Computed values

Crystal	Case	Functional	Remark	Shortest C–Pt distance between the molecule and the surface (C in the molecule, Pt in the surface) [Å]	Shortest N–Pt distance between the molecule and the surface (N in the molecule, Pt in the surface) [Å]	(d_ads − d_gas)/d_gas for the molecule's most stretched C-C bond [%]	Bader net charge of the adsorbate [e]
clean Pt(111)	pyridine adsorbed, 1.07 nm² supercell	r²SCAN+rVV10	its electronic state is in doubt	2.15	2.13	6	-0.02